First-principles data

Compound; Space group; Functional; Remark; Result
TiW₂Pt intermetallic; Ama2, No. 40; PET-OMAD-S (machine-learned potential); -; "Voigt–Reuss–Hill shear modulus 97.30 GPa; Young's modulus (Voigt–Reuss–Hill average) 258.7 GPa; Voigt-Reuss-Hill Poisson ratio ν_VRH 0.330; aggregate compressional wave velocity VP 4.821 km/s; polycrystalline shear wave velocity 2.431 km/s; Debye temperature from elastic constants 326.2 K"
La₆Tl₃In intermetallic; Pmm2, No. 25; PET-MAD-S 1.6 (machine-learned potential); -; wavenumber of the lowest-lying optical phonon at the Brillouin zone centre (negative if imaginary) 21.61 cm⁻¹
Ru₂FePd₅ intermetallic; I4/mmm, No. 139; SevenNet-0 (machine-learned potential); not the ground state; ΔHf 0.12 eV/atom
silver copper carbide AgCuC₂; C2/m, No. 12; PBEsol; -; bulk modulus B0 160 GPa